First-principles data

* BaMo2As2 (I4/mmm), on the lattice of BaCr2As2: GGA-PBE mean distance to the closest neighbouring atom 2.728 Å, average nearest-neighbor distance at the 8-coordinate Mo site 2.694 Å
* rock-salt TlBr (Fm-3m), uniaxial [001] strain of +2.4%, laterally clamped: GGA-PBEsol mean distance to the closest neighbouring atom 3.280 Å, minimum distance from Tl to its nearest neighbors 3.280 Å, first-shell Tl bond distance (max.) 3.358 Å